Calculated properties

## Rh4Co4Cr (Cm, no. 8)
PBEsol results
remark: doubtful
DOS near EF (about ±0.4 eV): 1.317 states/eV per atom
electron spin polarization in an energy window around EF: -24.25 %
largest atomic spin magnetic moment: 1.400 μ_B
CrRh8–CrCo8 mixing energy (I4/mmm endmembers as reference): 38.69 meV/atom

## Al6Ni3Co2Rh (P4mm, no. 99)
LDA results
DOS near EF (about ±0.4 eV): 0.464 states/eV per atom
largest atomic spin magnetic moment: 0.004 μ_B